{"formula": "EuHg", "sg": "Pm-3m", "xc": "r2SCAN", "theoretical density [g cm⁻³]": 10.19, "energy above the convex hull of competing phases [meV atom⁻¹]": -117, "crystal binding energy relative to isolated atoms [eV per atom]": 1.95, "density of states at the Fermi level [per eV per atom]": 0.69}
{"formula": "CeNi2Sb2", "sg": "P4/nmm", "xc": "PBE", "theoretical density [g cm⁻³]": 8.30, "energy above the convex hull of competing phases [meV atom⁻¹]": 39, "crystal binding energy relative to isolated atoms [eV per atom]": 4.47, "density of states at the Fermi level [per eV per atom]": 1.45}
{"formula": "Mn3Br5", "sg": "Pm", "xc": "PBE+U", "theoretical density [g cm⁻³]": 3.88}
{"formula": "CrV3O6", "sg": "P1", "xc": "r²SCAN+U", "theoretical density [g cm⁻³]": 4.98, "energy above the convex hull of competing phases [meV atom⁻¹]": 5}
{"formula": "Cs2NaBiI6", "sg": "I4/m", "xc": "r2SCAN", "theoretical density [g cm⁻³]": 4.48, "energy above the convex hull of competing phases [meV atom⁻¹]": 13, "crystal binding energy relative to isolated atoms [eV per atom]": 2.47}
{"formula": "LaFe3N4", "sg": "I-42m", "xc": "r2SCAN", "theoretical density [g cm⁻³]": 6.06, "crystal binding energy relative to isolated atoms [eV per atom]": 5.06, "density of states at the Fermi level [per eV per atom]": 0.185}
{"formula": "BeP2O6", "sg": "I-42d", "xc": "PBE", "theoretical density [g cm⁻³]": 2.38, "energy above the convex hull of competing phases [meV atom⁻¹]": -109, "crystal binding energy relative to isolated atoms [eV per atom]": 5.57}
{"formula": "Ca2CoFeO6", "sg": "P21/c", "xc": "r²SCAN+U", "theoretical density [g cm⁻³]": 4.55, "energy above the convex hull of competing phases [meV atom⁻¹]": 52, "density of states at the Fermi level [per eV per atom]": 0.01}